First-principles data

Formula	System	Method	r_Al–N (new bond in product 1) [angstrom]	MBO of the newly formed Al–N bond in product 1	Hirshfeld partial charge on the Al atom of the first product [e]	Length of the new hydrogen–carbon bond in the second reaction product [angstrom]	H-C Mayer BO (bond formed, product 2)
gas-phase reaction Al(CH3CH(CH3)O)(CH3)2 + cyclo[NHSiH2NHSiH2] → Al(cyclo[NSiH2NHSiH2])(CH3CH(CH3)O)(CH3) + CH4	second reactant: a molecular model of a silazane ring of two Si; surface modeled: silicon nitride	ωB97X-D3(BJ)	1.78	1.10	0.64	1.10	1.00